Simulation summary

| Formula | Symmetry | Functional | Remark | Calculated lowest direct bandgap [eV] |
|---|---|---|---|---|
| Na5Cl3I2 | C2/m | DFT (LDA) | - | 3.162 |
| SnGe2S3 | Cm | GW (G0W0 from PBE) | doubtful: the gap is so narrow that the bands may be crossed or inverted | 0.091 |